DFT results

Te replacing I (Te(I)) in SrH₄O₂I₂ (C2/m) (1 in 6) was studied in DFT-HSE06, where its calculated widest gap in the density of states around E_F equals 2.756 eV, its calculated energy gap between occupied and unoccupied states equals 1.552 eV, its total magnetization of the cell equals 1 μB and its maximum site-projected spin moment equals 0.513 μB. RbVP₂S₇ (C2) was studied in r2SCANh, where its calculated widest gap in the density of states around E_F equals 1.877 eV, its calculated energy gap between occupied and unoccupied states equals 1.877 eV and its maximum site-projected spin moment equals 1.834 μB. Within DD-r2SCANH, Si substituting for Ge (site 1 of 2) in GeS2 (Fdd2) (1 in 12) is found to have a calculated widest gap in the density of states around E_F of 4.395 eV and a calculated energy gap between occupied and unoccupied states of 4.395 eV. Experiment gives undoped GeS2 (phase not stated) a band gap of 3.4 eV. Within DFT-HSE06, kesterite-type MgCu₂SnSe₄ (remark: doubtful) is found to have a calculated widest gap in the density of states around E_F of 1.096 eV. Within r2SCAN0, I replacing Br (I(Br)) in Cs₂GeCl₅Br (I4mm) (1 in 4) (remark: doubtful) is found to have a calculated widest gap in the density of states around E_F of 3.522 eV. Within r2SCAN+rVV10, a neutral V vacancy in KAg2VO4 (I-42m) (32-atom cell) (remark: doubtful: the moment doesn't fit the electron count, so bands are partly filled on this k-mesh) is found to have a calculated widest gap in the density of states around E_F of 0.887 eV and a calculated energy gap between occupied and unoccupied states of 0.000 eV. In₆GaAs₇ (I-4m2) was studied in DFT-HSE06, where its calculated widest gap in the density of states around E_F equals 0.422 eV and its calculated energy gap between occupied and unoccupied states equals 0.422 eV. Bi replacing Se (Bi(Se)) (next to 2 Pt and 1 Sn) in SnPtSe₄ (C2/m) (1 in 24) was studied in r2SCAN+D3(BJ), where its calculated widest gap in the density of states around E_F equals 0.492 eV and its calculated energy gap between occupied and unoccupied states equals 0.000 eV. Zr replacing Ta (Zr(Ta)) in TaCoSi (F-43m) (1 in 8) was studied in DFT-HSE06, where its calculated widest gap in the density of states around E_F equals 1.641 eV and its calculated energy gap between occupied and unoccupied states equals 0.000 eV. In substituting for Sn in SnGeBi2Te5 (R3m) (1 in 4) was studied in DFT-HSE06, where its calculated widest gap in the density of states around E_F equals 0.322 eV and its calculated energy gap between occupied and unoccupied states equals 0.000 eV. Te substituting for Br in NaBrF2 (P63/mmc) (1 in 8) was studied in DFT-PBEsol (remark: doubtful: the moment doesn't fit the electron count, so bands are partly filled on this k-mesh), where its calculated widest gap in the density of states around E_F equals 0.422 eV and its calculated energy gap between occupied and unoccupied states equals 0.000 eV. Within DFT-HSE06, H substituting for O (site 7 of 7) in Zn3Mo2O9 (P21/m) (1 in 18) is found to have a calculated widest gap in the density of states around E_F of 2.495 eV, a calculated energy gap between occupied and unoccupied states of 2.495 eV and a total magnetization of the cell of 1 μB. β-nickel oxalate was studied in DFT-HSE06 (remark: not the ground state), where its calculated widest gap in the density of states around E_F equals 4.497 eV, its calculated energy gap between occupied and unoccupied states equals 4.497 eV and its maximum site-projected spin moment equals 1.763 μB. Bi substituting for S in Mg2AgInS4 (I-42m) (25% Bi) was studied in DFT-HSE06, where its calculated widest gap in the density of states around E_F equals 0.365 eV and its calculated energy gap between occupied and unoccupied states equals 0.000 eV. Within vdW-DF, Mg₂Pb₄Se₅I (P2/m) (close pair) is found to have a calculated widest gap in the density of states around E_F of 0.434 eV and a calculated energy gap between occupied and unoccupied states of 0.000 eV. Within DFT-HSE06, KNaBi₂Ti₄O₁₂ (Amm2) is found to have a calculated widest gap in the density of states around E_F of 3.922 eV and a calculated energy gap between occupied and unoccupied states of 3.922 eV. Ge₂Si₃ (I-4m2) was studied in DFT-HSE06, where its calculated widest gap in the density of states around E_F equals 1.015 eV and its calculated energy gap between occupied and unoccupied states equals 1.015 eV. A neutral Mg vacancy in MgZn3Se4 (P-43m) (32-atom cell) was studied in DFT-PBEsol (remark: doubtful: the moment doesn't fit the electron count, so bands are partly filled on this k-mesh), where its calculated widest gap in the density of states around E_F equals 1.382 eV and its calculated energy gap between occupied and unoccupied states equals 0.000 eV. A neutral Se monovacancy (V(Se)) (site 4 of 5) in Cd₂Zn₃Se₅ (R3m) (40-atom cell) was studied in DFT-HSE06, where its calculated widest gap in the density of states around E_F equals 1.758 eV and its calculated energy gap between occupied and unoccupied states equals 1.758 eV. Within DFT-r2SCAN, As replacing Se (As(Se)) in Mo₂SeTe₃ (P2/m) (1 in 4) is found to have a calculated widest gap in the density of states around E_F of 0.235 eV and a calculated energy gap between occupied and unoccupied states of 0.000 eV. Within DFT-r2SCAN, Ba replacing La (Ba(La)) in LaCuHf₂N₄ (Cmcm) (1 in 6) is found to have a calculated widest gap in the density of states around E_F of 0.460 eV and a calculated energy gap between occupied and unoccupied states of 0.000 eV. Within DFT-HSE06, a neutral Na monovacancy (V(Na)) (site 1 of 2) in Na₃LiI₄ (Cmmm) (32-atom cell) is found to have a calculated widest gap in the density of states around E_F of 4.774 eV and a calculated energy gap between occupied and unoccupied states of 0.000 eV. Mg₃CdSe₄ (P-43m) was studied in AM05, where its calculated widest gap in the density of states around E_F equals 2.011 eV and its calculated energy gap between occupied and unoccupied states equals 2.011 eV. Within DFT-HSE06, Pt replacing Sb (Pt(Sb)) (3-fold site) in orthorhombic antimony trisulfide (1 in 16) is found to have a calculated widest gap in the density of states around E_F of 1.439 eV and a calculated energy gap between occupied and unoccupied states of 0.000 eV. In the lab, undoped Sb2S3 (orthorhombic, Pnma) shows a band gap of 1.7 eV (300 K).